{"compound": "H-terminated Si(110) (one H per top-layer Si atom)", "system": "surface Si atom (bonded to 3 Si, and to Hf of the adsorbate; 0.1 Å above the adsorbate-free surface's top heavy atom) beside the adsorbed product of the step Si-H* + HfCl4 → Si-HfCl3* + HCl, adsorbate coverage of 0.80 per nm²", "method": "r2SCAN ΔSCF on r2SCAN+rVV10 geometries", "remark": "its lab check passed, but had no case like this; the product may have lower forms", "Si 2p3/2 core-electron binding energy (CEBE) from the adsorbate-free substrate's vacuum level on a scale anchored to one measured line [eV]": 103.68, "silicon 2p3/2 core-electron binding energy shift (ΔCEBE) from the same level in the substrate [eV]": -0.20, "initial-state term of ΔE_B(Si 2p3/2) relative to the substrate line [eV]": -0.30, "screening component of the substrate-referenced silicon 2p3/2 binding-energy shift [eV]": 0.10}